## monoclinic hafnium(IV) oxide, pair made of oxygen-site fluorine and hafnium-site barium ($\mathrm{F_{O}}$–$\mathrm{Ba_{Hf}}$), lowest formation energy configuration for each q
DFT-HSE06 results
remark: its two charges lie on unlike sites or axes; it may have changed its form; not checked against measurements
thermodynamic transition level ε(-1/-3) relative to the valence band maximum under -2% biaxial strain in the (001) plane: 5.684 eV

## adsorbate-free bixbyite In$_2$O$_3$(111), etch step *InCl + HCl(g) → *InCl-Cl + H (on 1 O) (HCl splitting its H-Cl bond; once the site has reacted with 1 HCl), simulation box with 1.78 nm² in-plane area
RPBE//r2SCAN+rVV10 results
remark: not checked against measurements; other bonds change too; the product isn't quite the equation's
E(product) − E(separated reactants): -0.55 eV

## a Ga vacancy with added H near the interface of Al2O3 on GaN(0001), 3.4 Å into the GaN from interface 1, the Ga face, (0001), of GaN against Al2O3
DFT-r2SCAN results
remark: one site in one model; not checked against measurements
hydrogen binding energy (positive when bound, relative to the free atom) for a charge-conserving reaction at q = 0: 4.77 eV
hydrogen binding energy (positive when bound, relative to the free atom) for a charge-conserving reaction at q = -1: 4.96 eV
hydrogen binding energy (positive when bound, relative to the free atom) for a charge-conserving reaction at q = -2: 4.96 eV
binding energy relative to an isolated H atom with the Fermi level at the conduction band minimum of GaN (positive = bound): 3.77 eV

## interstitial fluorine just below the aluminum-terminated (110) surface of Al$_3$Ti, most favorable subsurface site in the 2.15–5 Å depth range for the most weakly adsorbed atom at a coverage of 5.7 F atoms per nm² (4 per supercell), the rest left on the surface
rev-vdW-DF2 results
Δz of F from the topmost clean-surface atoms (positive outward): -3.63 angstrom
shortest d(F–Al): 1.93 angstrom
shortest d(F–Ti): 2.12 angstrom
distance from F to its nearest F neighbor in the adlayer: 5.14 angstrom
q$_{Bader}$(F): -1.05 e

## surface reaction Rh(CH$_2$CHCH$_2$)$_2$(ads) + O(ads) → Rh(CH$_2$CHCH$_2$)(ads) + CH$_2$CH(CH$_2$)O(ads) on Rh(100)
harmonic transition-state theory on r2SCAN+rVV10//rev-vdW-DF2 results
remark: the same calculation in rev-vdW-DF2 missed its lab check on barriers; only an estimate, as no saddle converged
log10(k$_f$/s⁻¹) at 200 °C, per site at unit coverages: -3.0
log10(k$_f$/s⁻¹) at 300 °C, per site at unit coverages: -0.3
log10(k$_f$/s⁻¹) at 400 °C, per site at unit coverages: 1.5
log10 of the reverse rate constant in s⁻¹ at 300 °C, per site at unit coverages: 7.5

## beta-gallium sesquioxide, pair made of gallium-site tin and gallium-site iron ($\mathrm{Sn_{Ga}}$–$\mathrm{Fe_{Ga}}$), lowest formation energy configuration for each q
DFT-HSE06 results
remark: the supercell may bias an open shell's anisotropy; not checked against measurements
dE_f/dε for biaxial strain in the (001) plane, tension positive, q = 0: -188 meV/%
formation energy change per unit tensile strain under [100] uniaxial stress, defect charge 0: -32 meV/%

## Ga-Zn-O in the amorphous phase (Ga:Zn at. ratio 5:1), O atom (bonded to 3 Ga; 2.92 Å from the defect) at an O vacancy (charge +2; the missing O was bonded to 2 Ga and 2 Zn; nearest metals Ga at 2.2 Å, Ga at 2.4 Å, Zn at 2.5 Å, Zn at 2.8 Å and Ga at 3.4 Å)
DFT-r2SCAN results
remark: not checked against measurements; a learned potential made the glass; without the cell's charged background, about 0.2 eV higher per unit of positive charge; with the core hole its sign may differ
initial-state contribution to the O 1s binding energy shift from the average over O atoms in the defect-free film: 0.67 eV
initial-state O 1s core-level binding energy shift relative to the same atom in the defect-free structure: 0.79 eV

## O-deficient, Y-doped monoclinic ZrO$_2$ (P21/c), 12.5% of cation sites holding Y and 3.12% of O sites empty for charge neutrality, in-plane lattice fixed to the polar phase's (001) plane at 0% biaxial strain, most stable orientation of this phase, one Zr$_{28}$Y$_4$O$_{62}$ special quasirandom structure
r2SCAN+rVV10 results
remark: not checked against measurements; a more distorted form of the stress-free polar phase is lower
relative energy with respect to the ferroelectric Pca2_1 film: -23.7 meV per formula unit

## In-Zn-O in the amorphous phase (In:Zn at. ratio 5:1), In atom (bonded to 5 O; to 6 O without the defect; 2.28 Å from the defect) at an O vacancy (charge 0; the missing O was bonded to 4 In; nearest metals In at 1.9 Å, In at 1.9 Å, In at 2.3 Å, In at 2.4 Å and In at 3.8 Å)
DFT-r2SCAN results
remark: such values missed their lab check, which had only other elements; a learned potential made the glass; it may ionize in a larger cell
¹¹⁵In quadrupolar coupling constant C_Q: 272 MHz
electric field gradient asymmetry parameter: 0.41

## interstitial H near the interface of orthorhombic HfO2(100) on amorphous Al2O3, 3.6 Å into the amorphous Al2O3 from interface 1, bonded to 1 O at charge +1, bonded to 2 Al at charge -1
DFT-r2SCAN results
remark: one site in one model; shallow levels aren't counted; includes a wider rearrangement of the stack
most stable charge state for E$_F$ at the valence band maximum of orthorhombic HfO$_2$: 1 e
equilibrium defect charge state for E$_F$ at the orthorhombic HfO$_2$ CBM: -1 e

## the reaction AlH3(N(CH3)3)* → AlH3* + N(CH3)3* on Al-terminated Al3Ta(110) precovered with 5.7 I per nm², 1.4 nm² cell
optB88-vdW//rev-vdW-DF2 results
remark: the same calculation in rev-vdW-DF2 missed its lab check on clean surfaces' barriers; the surface itself rearranges; the layer rearranges into a higher form than its reference, and a lower one may exist; only an estimate, as no saddle converged
E$_{TS}$ − E(gas-phase reactant): -0.45 eV

## α-cristobalite SiO2(101) with 4.9 single silanols per nm², Ti atom (in C9H17N2O3Ti; bonded to 2 N and C, and to O of the surface) of the adsorbed product of the step O-Ti(C5H5)(NMe2)2* + O3 → O-Ti(NMe2)2(C5H5O3)* (earlier: TiCp(NMe2)3 binds at O-H and loses NMe2 as HNMe2), coverage 0.61 per nm²
r2SCAN on r2SCAN+rVV10 geometries results
remark: the product may have lower forms
ground-state QTAIM charge of Ti: 2.02 e
Bader charge of Ti with the core hole (hole charge included): 1.74 e
Bader electrons gained by the adsorbate upon core-hole creation (overestimates the charge transfer): 0.25

## bare Mo(110), surface Mo atom (bonded to 10 Mo, and to O and C of the adsorbate; level with the adsorbate-free surface's top heavy atom; one of 3 alike) beside intact adsorbed Cr(CO)6, coverage 0.89 per nm²
r2SCAN ΔSCF on r2SCAN+rVV10 geometries results
remark: its lab check passed, but had no case like this
Mo 3d5/2 core-level binding energy (CLBE, Fermi-level reference, aligned to one measured peak): 227.86 eV
XPS chemical shift of Mo 3d5/2 from the substrate component: -0.03 eV
initial-state contribution to the Mo 3d5/2 core-level shift relative to the substrate peak: 0.05 eV
relaxation contribution to the Mo 3d5/2 chemical shift with respect to the substrate peak: -0.08 eV

## Si$_3$N$_4$(0001) (β phase, NH$_2$: 6.0 nm⁻², NH: 6.0 nm⁻²), C atom (in a molecule with no bond to the surface; bonded to H and 2 C; one of 4 alike) of intact adsorbed benzotriazole, adsorbed at an areal density of 0.67/nm²
PBEsol ΔSCF on r2SCAN+rVV10 geometries results
remark: its lab check passed, but had no case like this
C 1s binding energy (referenced to the vacuum level of the adsorbate-free surface, calibrated to one measured line): 289.14 eV

## h-BN [P63/mmc], C on N's site next to O on N's site, at the measured lattice, charge +1, spin 1/2, about Cs symmetry, nucleus: N with 3 B at 1.42 to 1.46 Å, 2.52 Å from the atom with the most spin
DFT-HSE06 results
PAW-sphere p spin population of the atom: 0.020 electrons

## the reaction CH3CH(CH3)NCHCHNC(CH2)CH3* → CH3C(CH2)NCHCHNC(CH3)CH3* + H* on Al-terminated NiAl(100)
harmonic transition-state theory on RPBE//rev-vdW-DF2 results
lg(k$_{fwd}$/s⁻¹) at 200 °C: 9.4
lg(k$_{fwd}$/s⁻¹) at 300 °C: 10.1
lg(k$_{fwd}$/s⁻¹) at 400 °C: 10.5
log10 of the reverse rate constant in s⁻¹ at 300 °C, per site at unit coverages: 8.5
log10 of the probability of reaction per surface impingement from the gas at 300 °C: 0.0

## amorphous InGaZnO$_4$ slab bearing 6.9 OH per square nanometer of surface, gain peak (mostly the Si-H stretch of SiH2 bonded to two O; the lower in wavenumber of 2 such) in the infrared difference spectrum (after less before, reacting groups only, field normal to the surface, 20 cm-1 line width) of the step O-H* + O-SiH3* → (O)2SiH2* + H2 (earlier: SiH3(NiPr2) binds at O-H and loses NiPr2 as HNiPr2), computational cell 1.2 nm² in area
r2SCAN+rVV10 results
remark: not checked against measurements; one small patch, and a learned potential made the glass; the product may have lower forms
gain in integrated IR intensity per cell, taken as that of one line of matching height: 13 km/mol

## ALD surface step HCOOH* + F* → HCOO* + HF* on Ru(0001) with 11.8 nm⁻² of preadsorbed F, slab area 1.02 × 10⁻¹⁴ cm² per cell
RPBE//rev-vdW-DF2 results
remark: only an estimate, as no saddle converged
activation energy relative to the separately adsorbed reactants: 1.41 eV

## tetragonal (P42/nmc) HfO2 with C on 1.56% of the anion sites and compensating vacancies on 1.56% of the O sites, stress-free, Hf32CO62 cell
DFT-PBEsol results
remark: not checked against measurements; the tetragonal cell is distorted, and is tetragonal only on average; the cell is held, and may deform if free
tr(ε$_∞$)/3: 5.29

## Be-doped rock-salt MgO (4 Be replacing Mg in 16 formula units), single SQS, (001) film coherently strained to NbN, space group P1
DFT (LDA) results
remark: not checked against measurements; the rock-salt cell is far from its ideal form
mean in-plane stress σ$_∥$ (tension positive): 0.6 GPa

## near-interface Ge dangling-bond defect backed by one Ge and two Si at SiO$_2$ on relaxed Si$_{0.5}$Ge$_{0.5}$(001), 0.5 Å into the Si0.5Ge0.5 from interface 2, total charge 0, reaction: Ge• + HCl → Ge-Cl + H
r2SCAN+rVV10 + transition-state theory with a kT/h prefactor results
remark: one path at one site in one model; a route with other bond changes is lower; the released atom ends up bonded, not free; not checked against measurements
lg(k$_f$/s⁻¹), ZPE-corrected, at 125 °C: 8.4
lg(k$_f$/s⁻¹), ZPE-corrected, at 400 °C: 10.5
decadic logarithm of the ZPVE-corrected rate constant of the reverse reaction in s⁻¹ at 125 °C: -0.3
decadic logarithm of the ZPVE-corrected rate constant of the reverse reaction in s⁻¹ at 400 °C: 5.3

## Ir(cod)Cp adsorbed on Ir(211) precovered with 1.6 (Cp) per nm², 1.82 nm² cell, cod: 1,5-cyclooctadiene
rev-vdW-DF2 results
Bader net charge Q$_{ads}$: 0.06 e
Δφ on adsorption: -0.36 eV
top harmonic vibrational frequency of the adsorbed species: 3102 cm⁻¹

## amorphous InGaZnO_x (In/Ga/Zn molar ratio 2/1/1), Ga atom (bonded to 4 O; 2.97 Å from the defect) at interstitial H (charge -1; as a hydroxyl; nearest metals Ga at 2.4 Å, In at 2.5 Å, Ga at 2.7 Å, Zn at 2.7 Å and In at 2.7 Å)
LAK on r2SCAN geometries results
remark: such values missed their lab check; a learned potential made the glass; metals trap two of the electrons, and in HSE06 such forms are almost never as stable as charge +1; includes a lasting rearrangement of the glass
C_Q(⁷¹Ga): -17.7 MHz

## zinc-blende cadmium(II) telluride, cadmium-site niobium ($\mathrm{Nb_{Cd}}$), chemical potentials referenced to the elemental phases
r2SCAN+rVV10 with HSE06 band edges results
remark: not checked against measurements
defect formation energy at mid-gap: 1.59 eV
most stable charge state with the Fermi level at midgap: 1 e